Simulation summary

| crystal | symmetry | case | functional | remark | result | measured |
|---|---|---|---|---|---|---|
| TiZrMgO₅ | No. 36 | - | DFT (r2SCAN) | - | calculated minimum direct band gap 3.815 eV | - |
| V2Ni | Fmmm | +2% biaxial strain in the (010) plane | hybrid DFT (HSE06) | without LO-TO splitting | highest-frequency Γ mode without LO–TO splitting 296 1/cm | - |
| Al₃GaP₂Sb₂ | No. 115 | uniaxial strain ∥ [001]: +2% | DFT (r2SCAN) | doubtful | static k value 11.7 | - |
| Sn₂GeSi₅ | No. 111 | - | hybrid DFT (HSE06) | - | electron effective mass 0.14 m_0 | - |
| Ti₂Si₂TeSe | No. 99 | - | DFT (r2SCAN) | doubtful: it relaxed to a cell whose proportions differ from the given one's by over 8% | elastic constant C33 26.99 GPa; elastic constant C44 27.83 GPa; ν (Hill average) 0.174; longitudinal wave speed cL in a polycrystal 4.504 km s⁻¹; vt (polycrystal) 2.830 km s⁻¹; θD from elastic constants 347.5 K | - |
| SnZnS₃ | No. 148 | - | DFT (LDA) | - | volume 20.1 Å3/atom | - |
| SnO2 | P-3m1 | - | rVV10 | - | lowest optical-branch frequency at the BZ center (negative for an imaginary mode) 372.0 1/cm | - |
| AlB₂P₂As | No. 119 | under biaxial strain of +2% in the (001) plane | DFT (r2SCAN) | - | energy relative to the unstrained structure 9.011 meV atom⁻¹; average of the two in-plane principal stresses (tension taken as positive) 4.693 GPa | - |
| manganese metasilicate | No. 148 | under biaxial strain of +1.6% in the (0001) plane, other dimensions fixed | MACE-MPA-0 (machine-learned potential) | - | energy relative to the unstrained structure 7.946 meV atom⁻¹; average of the two in-plane principal stresses (tension taken as positive) 7.790 GPa | - |
| TaScY | No. 107 | - | optB88-vdW | - | formation enthalpy 0.22 eV atom⁻¹ | - |
| Al₄Co | No. 166 | - | DFT (r2SCAN) | - | volume 14.4 Å3/atom | - |
| AgLaSSe | No. 166 | - | DFT (r2SCAN) | - | volume 25.6 Å3/atom | - |
| In₂Ti₄CO | No. 164 | - | WC | - | N(E) within ~0.2 eV of EF 0.567 states/eV per atom | - |
| Au₂CsF₃ | No. 71 | with the lattice vectors of CsAg₂F₃ | DFT-PBEsol | - | N(E) within ~0.2 eV of EF 0.319 states/eV per atom | - |
| HfZrSnS6 | Cm | +1% biaxial strain in the (001) plane | HSE06+D3(BJ) | - | calculated minimum direct band gap 1.813 eV; energy relative to the unstrained structure 2.235 meV atom⁻¹; average of the two in-plane principal stresses (tension taken as positive) 1.638 GPa | - |
| CoPd3 | P4/mmm | -2% biaxial strain in the (001) plane | SOGGA | - | magnetic moment per atom 0.68 μB per atom | unstrained CoPd3 (phase not stated): saturation moment per atom = 0.85 μB (extrapolated to 0 K and infinite field, magnetic induction) |